First-principles data

Calculations on ordered SnHf0.5Ti0.5O3 (No. 123) with rSCAN yield a calculated band-gap energy of 1.4 eV.